Simulation summary

r2SCAN on HSE06 geometries gives a F-on-C substitution next to a Be-on-Si substitution in 4H-silicon carbide (4H polytype, charge 0, spin 1/2, on the hexagonal site of Si and the quasi-cubic site of C, about C1 symmetry, nucleus: Si with 4 C at 1.84 to 1.91 Å, 3.12 Å from the atom with the most spin) (remark: this charge is never the stable one) a net spin on the atom (in its Voronoi cell) of 0.015 electrons.
DD-PBE0 on HSE06 geometries predicts that a Si-on-La substitution next to a F-on-O substitution in A-type lanthanum oxide (charge +1, spin 1/2, on the O site with 6 La at a mean 2.73 Å, about C1 symmetry, nucleus: Si with 4 O at 1.65 to 1.68 Å, part of the defect, 3.97 Å from the atom with the most spin) (remark: this charge is never the stable one; the cell is far too small for this state) has a net spin on the atom (in its Voronoi cell) of 0.004 electrons.
PBEsol on HSE06 geometries gives Pt on Si's site next to Se on Si's site in diamond cubic Si [Fd-3m] (charge 0, spin 1, about C3v symmetry, nucleus: Si with 1 Pt at 2.32 Å and 3 Si at 2.34 to 2.36 Å, 2.32 Å from the atom with the most spin, mean of 3 alike) (remark: the ground state is unsure; a mean over unlike nuclei or directions; not a gapped ground state in this method; sensitive to the k-mesh) a net spin on the atom (in its Voronoi cell) of 0.088 electrons.
HSE06 predicts that a Mn-on-Ga substitution in gallium phosphide (GaP) (charge 0, spin 2, about C3v symmetry, nucleus: P with 4 Ga at 2.35 to 2.36 Å, 5.95 Å from the atom with the most spin, mean of 6 alike) has a net spin on the atom (in its Voronoi cell) of 0.004 electrons, a net s spin on the atom (in its PAW sphere) of 0.001 electrons and a net p spin on the atom (in its PAW sphere) of 0.001 electrons.
PBEsol on HSE06 geometries predicts that Lu on Hf's site next to interstitial Li in monoclinic HfO2 [P21/c] (charge +1, spin 1/2, about C1 symmetry, nucleus: Hf with 7 O at 2.04 to 2.22 Å, 2.14 Å from the atom with the most spin) has a net spin on the atom (in its Voronoi cell) of -0.009 electrons.
DD-PBE0 on HSE06 geometries gives Si on Hf's site next to Si on Hf's site in HfZrO4 [Pc] (polar orthorhombic phase, Hf and Zr in alternate (001) planes, charge -1, spin 1/2, about C1 symmetry, nucleus: Hf with 7 O at 2.04 to 2.33 Å, 3.53 Å from the atom with the most spin) (remark: this charge is never the stable one) a net spin on the atom (in its Voronoi cell) of 0.008 electrons.
PBEsol on HSE06 geometries gives interstitial Au in wurtzite GaN [P63mc] (charge +2, spin 1/2, about Cs symmetry, nucleus: Au with 2 N at 1.90 to 2.08 Å and 2 Ga at 2.33 to 2.42 Å, part of the defect, 1.9 Å from the atom with the most spin) a net spin on the atom (in its Voronoi cell) of 0.117 electrons.
PBEsol on HSE06 geometries predicts that Na on Ga's site in zinc-blende GaAs [F-43m] (charge -1, spin 1/2, about C3v symmetry, nucleus: Ga with 4 As at 2.41 to 2.47 Å, 6.71 Å from the atom with the most spin, mean of 3 alike) has a net spin on the atom (in its Voronoi cell) of 0.005 electrons.
PBEsol on HSE06 geometries predicts that Nb on Zr's site next to a vacancy of O in monoclinic ZrO2 [P21/c] (charge -2, spin 1/2, on the O site with 4 Zr at a mean 2.21 Å, about C1 symmetry, nucleus: Zr with 6 O at 2.02 to 2.35 Å, 3.13 Å from the atom with the most spin) has a net spin on the atom (in its Voronoi cell) of -0.004 electrons.
DD-PBE0 on HSE06 geometries predicts that a Ni-on-Si substitution in sinoite (disilicon dinitride oxide) (charge 0, spin 2, about C1 symmetry, nucleus: Si with 1 O at 1.61 Å and 3 N at 1.71 to 1.76 Å, 3.1 Å from the atom with the most spin) has a net spin on the atom (in its Voronoi cell) of 0.003 electrons.
HSE06 predicts that a Mo-on-Ge substitution in rutile germanium dioxide (charge 0, spin 1, about D2h symmetry, nucleus: Mo with 6 O at 1.97 to 1.99 Å, part of the defect and with the most spin) has a net spin on the atom (in its Voronoi cell) of 1.569 electrons, a net s spin on the atom (in its PAW sphere) of 0.008 electrons, a net p spin on the atom (in its PAW sphere) of -0.001 electrons, a net d spin on the atom (in its PAW sphere) of 1.469 electrons and a net f spin on the atom (in its PAW sphere) of 0.002 electrons.
HSE06 predicts that Hf on Al's site next to a vacancy of Al in alpha-Al2O3 [R-3c] (charge 0, spin 1, about C1 symmetry, nucleus: Hf with 6 O at 1.90 to 2.25 Å, part of the defect, 3.48 Å from the atom with the most spin) has a net spin on the atom (in its Voronoi cell) of -0.001 electrons and a net d spin on the atom (in its PAW sphere) of -0.001 electrons.
DD-PBE0 on HSE06 geometries predicts that a Mn-on-Si substitution in zinc blende Si0.5Ge0.5 (an ordered alloy, charge 0, spin 3/2, about C3v symmetry, nucleus: Ge with 4 Si at 2.40 to 2.41 Å, 6.05 Å from the atom with the most spin, mean of 6 alike) (remark: may be spin-contaminated; sensitive to the k-mesh) has a net spin on the atom (in its Voronoi cell) of -0.019 electrons.
r2SCAN on HSE06 geometries gives interstitial Mn in diamond-cubic Ge [Fd-3m] (at the measured lattice, charge +1, spin 2, about C3v symmetry, nucleus: Ge with 4 Ge at 2.45 to 2.51 Å and 1 Mn at 2.86 Å, 2.86 Å from the atom with the most spin, mean of 3 alike) a net spin on the atom (in its Voronoi cell) of 0.021 electrons.
PBEsol on HSE06 geometries predicts that a Ti-on-Al substitution next to a C-on-N substitution in aluminum nitride (AlN) (charge -1, spin 1/2, about Cs symmetry, nucleus: Ti with 1 C at 1.93 Å and 3 N at 2.02 to 2.10 Å, part of the defect and with the most spin) has a net spin on the atom (in its Voronoi cell) of 0.741 electrons.
r2SCAN on HSE06 geometries predicts that a Mg-on-Si substitution next to a B-on-Si substitution in beta-silicon nitride (charge 0, spin 1/2, about C1 symmetry, nucleus: Si with 4 N at 1.70 to 1.92 Å, 2.72 Å from the atom with the most spin) has a net spin on the atom (in its Voronoi cell) of 0.020 electrons.